Simulation summary

| compound | system | theory | d_avg(Cu–N) [Å] | shortest intermolecular N···H distance [Å] | shortest intermolecular C···H distance [Å] | closest intermolecular H···H contact [Å] | closest intermolecular Cu···Cu contact [Å] |
|---|---|---|---|---|---|---|---|
| solid Cu3(C9H15N2)3 (C9H15N2 has SMILES CC(C)c1cc(C(C)C)[n-]n1) | molecular crystal, space group P21/c, 4 formula units per primitive cell | rev-vdW-DF2 | 1.853 | 2.54 | 2.68 | 2.13 | 2.76 |